Within r2SCAN on HSE06 geometries, the vacancy–S complex (Va_{P}–S_{P}) in zinc blende indium phosphide (#216) (+1 charge state, S = 1/2, symmetry close to C1) (remark: this charge is never the stable one) is found to have a sum of In atomic spin populations of 0.64 electrons, a sum of P atomic spin populations of 0.34 electrons and a sum of S atomic spin populations of 0.02 electrons.

Within HSE06, a P dopant on an O site in bixbyite indium(III) oxide (#206) (+2 charge state, S = 1/2, symmetry close to C1) (remark: this charge is never the stable one) is found to have a sum of In atomic spin populations of 0.09 electrons, a sum of O atomic spin populations of 0.31 electrons and a sum of P atomic spin populations of 0.60 electrons.